rhombohedral GaAl₄As₅ (112̄0) (space group #160), 8.1 Å film by LDA → electron affinity (EA) 4.2 eV
Sb4S3Te3 (space group Cm), (010) surface, 4.1 Å film by PBEsol → electron affinity (EA) 3.7 eV
rutile TiO₂ (100), 11.5 Å film by HSEsol → electron affinity (EA) 5.1 eV; vs measured: TiO2 (rutile, P42/mnm): electron affinity 3.9 eV (approximate)
hexagonal ZrSiC₂ (112̄0) (space group #186), 6.6 Å film by PBE → electron affinity (EA) 2.6 eV
tetragonal MgZn₄S₅ (100) (space group #82), 17.1 Å film by r²SCAN+rVV10 → electron affinity (EA) 4.2 eV
orthorhombic Mg₃Zn₂O₅ (010) (space group #71), 6.4 Å film by PBE → electron affinity (EA) 2.9 eV
trigonal InGaAsSb (112̄0) (space group #156), 8.7 Å film by PBEsol → electron affinity (EA) 3.8 eV
rhombohedral HfSiC₂ (112̄0) (space group #160), 8.2 Å film by PBEsol → electron affinity (EA) 3.1 eV
monoclinic Sn₅S₇Se₃ (space group #8), nanosheet, 2 layers by vdW-DF-cx (remark: doubtful) → electron affinity (EA) 5.3 eV
α-Mg₃Bi₂ (112̄0) (space group #164), 4.7 Å film by HSE03 → electron affinity (EA) 3.4 eV
monoclinic ZnWO₄ (001) (space group #13), 10.0 Å film by PBEsol → electron affinity (EA) 4.4 eV
rhombohedral BiSbSeTe₂ (space group #160), nanosheet, 2 layers by PBEsol+D3(BJ) (remark: doubtful) → electron affinity (EA) 4.4 eV
β-GaS, nanosheet, 2 layers by optB88-vdW → electron affinity (EA) 3.9 eV
zinc blende SnC (110), 5.4 Å film, hydrogen-capped by MS2 → electron affinity (EA) 2.4 eV
YOI, nanosheet by PBE → electron affinity (EA) 2.7 eV
orthorhombic HAlO₂ (space group #36), nanosheet, 1 layer by r²SCAN+rVV10 → electron affinity (EA) 1.0 eV